Computed values

crystal; case; lab value; method; computed bandgap [eV]
cubic ZnS; under 3 GPa; ZnS (β, F-43m) at ambient pressure: band gap = 3.6 eV (0 K); B3LYP; 3.80